Simulation summary

## reaction Al(iPr-amd)* → Al* + iPr-amd* on Co(0001), iPr-amd: N,N'-diisopropylacetamidinate
harmonic transition-state theory on RPBE//rev-vdW-DF2 results
remark: DFT didn't follow the whole path
log10(k1/s⁻¹), forward step, T = 200 °C: -16.9
log10(k1/s⁻¹), forward step, T = 300 °C: -12.1
log10(k1/s⁻¹), forward step, T = 400 °C: -8.7
lg(k_rev/s⁻¹) at 300 °C, site-normalised, unit coverages: 8.9

## Si at the Σ11 (113)[1-10] symmetric tilt grain boundary in fcc Rh, 1.19 solute atoms per nm²
GGA-PBEsol results
remark: the same calculation in r2SCAN missed its lab check
minimum segregation energy over all sites, relative to the most stable bulk Rh site (negative if bound): -0.31 eV

## hydroxylated α-cristobalite SiO₂(101) with 4.9 single silanols per nm², reaction O-SiH2(NEt2)* + N2O → O-SiH(NEt2)(OH)* + N2 (oxidant's insertion; following O-H* + SiH2(NEt2)2 → O-SiH2(NEt2)* + HNEt2; the grafted Si is bonded to one O of the surface), 1.63 nm² surface cell
ωB97M-V//r²SCAN+rVV10 with a CCSD(T) cluster correction results
remark: not checked against measurements
adsorption energy before reaction (negative if bound): -0.27 eV
net reaction energy including product desorption, from separated reactants to separated products: -4.63 eV
energy of reaction from isolated reactants to adsorbed products, before any product desorbs: -4.82 eV
E_des of the gaseous product: 0.19 eV

## gaseous LaCl3(OMe2), name: trichloro(dimethyl ether)lanthanum
B2GP-PLYP-D3(BJ)//ωB97X-D3(BJ) results
remark: not checked against measurements
IE_v: 10.48 eV
adiabatic ionization energy: 9.57 eV
adiabatic electron affinity (AEA): 0.61 eV
first VDE of the corresponding monoanion: 1.19 eV